At the PBEsol on rescaled r2SCAN geometries (VASP) level, interstitial Cu at the antiphase boundary on (110) in GaP (space group F-43m) (after sliding sideways from the ideal structure, charge +1, relative to its lowest site in the bulk) (remark: not checked against measurements) shows an E_site at d = 1.6 Å from the fault center (neighbors: 3 P, 3 Ga) of 0.029 eV.

According to LDA on rescaled PBEsol geometries, the tungsten impurity atom on the (111) facet of Rh (space group #225) (unreconstructed, with the B step (close-packed, with a triangular microfacet), on the vicinal (332) surface with terraces 12.3 Å wide, one W per 8.0 Å of step, relative to W in place of a top-layer Rh atom in the terrace's middle) (remark: not checked against measurements) has a site energy E_site of an impurity substituting for a host Rh atom in the step-edge row of 0.18 eV, a site energy for substitution of a top-layer Rh atom at the foot of the step of -0.54 eV, an E_site (solute adatom attached to the step, μ_Rh = E_bulk per atom) of 1.17 eV and a relative energy of the adatom-on-terrace configuration (additional Rh atom taken at the bulk energy per atom) of 2.42 eV.

According to r2SCAN+rVV10 on rescaled PBEsol geometries, the bismuth impurity atom on the (100) facet of Cu (space group #225) (unreconstructed, with the step along [011], on the vicinal (9 -1 1) surface with terraces 11.4 Å wide, one Bi per 7.6 Å of step, relative to Bi in place of a top-layer Cu atom in the terrace's middle) (remark: not checked against measurements) has a site energy E_site of an impurity substituting for a host Cu atom in the step-edge row of -0.19 eV, an E_site (solute adatom attached to the step, μ_Cu = E_bulk per atom) of -0.08 eV and a relative energy of the adatom-on-terrace configuration (additional Cu atom taken at the bulk energy per atom) of 0.23 eV.

According to r2SCAN (VASP), H interstitial at the (111) coherent twin boundary in Au (space group #225) (relative to its lowest site in the bulk) (remark: not checked against measurements) has a site energy at 0.0 Å from the fault center with 3 Au neighbors of -0.008 eV, a site energy at 1.8 Å from the fault center with 4 Au neighbors of -0.030 eV, a site energy at 3.0 Å from the fault center with 4 Au neighbors of -0.013 eV, a site energy at 4.2 Å from the fault center with 4 Au neighbors of -0.001 eV and a site energy at 7.8 Å from the fault center with 4 Au neighbors of 0.001 eV.

According to PBEsol on rescaled r2SCAN geometries (VASP), Ca on B's site at the coherent twin boundary on (111) in BAs (space group F-43m) (a rotation twin, charge -1, relative to its site in the bulk on the polar fault's lower-energy side) (remark: not checked against measurements; a lower structure may be missing; uncertain by about 0.005 eV from the potential step across the fault) has a site energy at 1.1 Å from the fault center toward the anion face (hexagonal stacking) of -0.108 eV and a site energy ΔE in a cubic stacking environment, 1.7 Å from the centre of the planar defect towards the cation-terminated face of -0.514 eV.

At the HSE06 on r2SCAN geometries (VASP) level, substitutional S on the C site at the (4,4) quadruple Shockley stacking fault on the (0001) plane in CSi (space group #186) (4H polytype, Zhdanov numbers counted towards the Si face, charge 0, relative to its hexagonal site in the bulk) (remark: not checked against measurements; the charge may not stay on the guest; a lower structure may be missing) shows an E_site at d = 0.9 Å from the fault center (cation-face side, hexagonal layer) of -0.273 eV, a site energy at 1.6 Å from the fault center toward the anion face (cubic stacking) of -0.287 eV and a site energy ΔE in a cubic stacking environment, 3.5 Å from the centre of the planar defect towards the cation-terminated face of -0.584 eV.

At the r2SCAN+rVV10 on rescaled PBEsol geometries level, the indium impurity atom on the (111) facet of Co (space group #225) (unreconstructed, with the B step (close-packed, with a triangular microfacet), on the vicinal (332) surface with terraces 11.3 Å wide, one In per 7.3 Å of step, relative to In in place of a top-layer Co atom in the terrace's middle) (remark: not checked against measurements) shows a site energy E_site of an impurity substituting for a host Co atom in the step-edge row of -0.38 eV, a site energy for substitution of a top-layer Co atom at the foot of the step of 1.53 eV, an E_site (solute adatom attached to the step, μ_Co = E_bulk per atom) of -0.17 eV and a relative energy of the adatom-on-terrace configuration (additional Co atom taken at the bulk energy per atom) of 0.32 eV.

According to r2SCAN+rVV10 on rescaled PBEsol geometries, the zinc impurity atom on the (110) facet of Mo (space group #229) (unreconstructed, with the step along [1-11], on the vicinal (5 4 -1) surface with terraces 11.5 Å wide, one Zn per 8.1 Å of step, relative to Zn in place of a top-layer Mo atom in the terrace's middle) (remark: not checked against measurements) has a site energy E_site of an impurity substituting for a host Mo atom in the step-edge row of -0.28 eV, a site energy for substitution of a top-layer Mo atom at the foot of the step of 0.75 eV, an E_site (solute adatom attached to the step, μ_Mo = E_bulk per atom) of -0.19 eV and a relative energy of the adatom-on-terrace configuration (additional Mo atom taken at the bulk energy per atom) of 0.50 eV.

At the HSE06 on r2SCAN geometries (VASP) level, Sb substituting for Se at the I2 intrinsic stacking fault on (0001) in CdSe (space group #186) (charge -1, relative to its site in the bulk on the polar fault's lower-energy side) (remark: not checked against measurements; uncertain by about 0.01 eV from the potential step across the fault) shows a site energy at 0.4 Å from the fault center toward the anion face (cubic stacking) of 0.005 eV and a site energy ΔE in a cubic stacking environment, 3.1 Å from the centre of the planar defect towards the cation-terminated face of -0.009 eV.

According to r2SCAN+rVV10 on rescaled PBEsol geometries, the solute Mn on the (0001) surface of Ru (space group P63/mmc) (unreconstructed, with the B step (close-packed, with a triangular microfacet), on the vicinal (01-19) surface with terraces 10.5 Å wide on average, between A and B steps in turn, one Mn per 8.1 Å of step, relative to Mn in place of a top-layer Ru atom in the terrace's middle) (remark: not checked against measurements; a single point with large forces left, so relaxing it would change the energy; relaxed with another moment than this method's; this functional magnetizes the slab) has a site energy E_site of an impurity substituting for a host Ru atom in the step-edge row of -0.19 eV, a site energy for substitution of a top-layer Ru atom at the foot of the step of 0.47 eV, an E_site (solute adatom attached to the step, μ_Ru = E_bulk per atom) of 0.09 eV and a relative energy of the adatom-on-terrace configuration (additional Ru atom taken at the bulk energy per atom) of 0.66 eV.

At the r2SCAN (VASP) level, C_P at the (111) CTB in BP (space group #216) (a rotation twin, charge -1, relative to its site in the bulk on the polar fault's lower-energy side) (remark: not checked against measurements; uncertain by about 0.005 eV from the potential step across the fault) shows an E_site at d = 1.0 Å from the fault center (cation-face side, hexagonal layer) of 0.080 eV, a site energy at 1.6 Å from the fault center toward the anion face (cubic stacking) of 0.045 eV, a site energy ΔE in a cubic stacking environment, 3.6 Å from the centre of the planar defect towards the cation-terminated face of 0.007 eV, a site energy at 4.3 Å from the fault center toward the anion face (cubic stacking) of 0.043 eV and a site energy at 6.9 Å from the fault center toward the anion face (cubic stacking) of 0.044 eV.

At the r2SCAN (VASP) level, Ru on Al's site at the coherent twin boundary on (111) in Al3Sc (space group Pm-3m) (a mirror twin, relative to its site in the bulk) (remark: not checked against measurements) shows an E_site at d = 0.0 Å from the fault center (neighbors: 8 Al, 4 Sc) of -0.209 eV, an E_site at d = 2.3 Å from the fault center (neighbors: 8 Al, 4 Sc) of 0.047 eV and an E_site at d = 4.7 Å from the fault center (neighbors: 8 Al, 4 Sc) of 0.004 eV.